[r²SCAN+rVV10] Pb3CdSSe3 (Imm2), sheet, 1 layer: mean electron effective mass = 0.24 electron masses
[HSE06 hybrid DFT] Pb2SSe (#6), neutral selenium-on-sulfur antisite (Se_S) (site 1 of 3), 24-atom cell, chemical potentials of the pure elements (remark: doubtful: it includes the strain energy of another functional's geometry): formation energy = -0.07 eV
[HISS+SOC] Cs2Ga2As2O (C2/m), (110) surface, 7.6 Å film: calculated smallest direct gap = 2.290 eV
[r2SCAN meta-GGA] Sc2Pt3IrGe4 (scandium platinum iridium germanide) (#21), tin substitutional on germanium (Sn_Ge) (site 1 of 3), sublattice concentration 1/12: substitution energy = 0.25 eV
[r2SCAN meta-GGA] InBiTe (indium bismuth telluride) (#62): lattice constant a = 17.53 Å, lattice constant b = 4.425 Å, lattice constant c = 5.617 Å
[HSE06 hybrid DFT] Sc3Ni7B2 (scandium nickel boride) (#12): density of states within about 0.4 eV of the Fermi level = 0.400 states/eV per atom
[r2SCAN meta-GGA] HfTiGe (hafnium titanium germanide) (#157), zirconium substitutional on hafnium (Zr_Hf), sublattice concentration 1/9: lattice constant a = 7.055 Å, lattice constant c = 3.696 Å, mean distance from the doped site to its 11 nearest neighbours = 2.981 Å, change in volume per atom = 0.290 %
[r²SCAN+D3(BJ)] Lu2Ir2O7 (lutetium iridium oxide) (#227), nitrogen substitutional on oxygen (N_O) (next to 4 Lu), sublattice concentration 1/28: density of states within about 0.4 eV of the Fermi level = 0.433 states/eV per atom
[HSE06 hybrid DFT] Zr3GeN2 (P63/mmc), Mo substituting for Zr (3-fold site), 1 in 18: density of states within about 0.4 eV of the Fermi level = 0.289 states/eV per atom
[MACE-MPA-0 (machine-learned potential)] K2HgSiTe4 (#121), indium substitutional on mercury (In_Hg), sublattice concentration 1/4: substitution energy = -0.61 eV
[DFT (PBEsol)] Ti5GeSb2 (#140), (101) surface, d_slab = 9.2 Å: work function = 3.91 eV
[DFT-LDA] CaLaCuTe3 (calcium lanthanum copper telluride) (#11), (010) surface, d_slab = 8.6 Å: ionization potential = 4.82 eV